According to HSE06 on r²SCAN geometries, Sb-doped CdTe (F-43m, 9.0×10²⁰ cm⁻³, 6.25% of Te sites substituted) (periodic array of neutral dopants, at the undoped r2SCAN+rVV10 lattice, no spin-orbit coupling) (remark: not checked against measurements) has a mean energy of the lowest Sb p level in the valence band (above the valence band edge) of -0.600 eV, a bottom of the lowest Sb p level in the valence band (above the valence band edge) of -0.600 eV, a top of the lowest Sb p level in the valence band (above the valence band edge) of -0.600 eV, a filling of the lowest Sb p level in the valence band of 100 % and a share on Sb of the lowest Sb p level in the valence band of 35 %.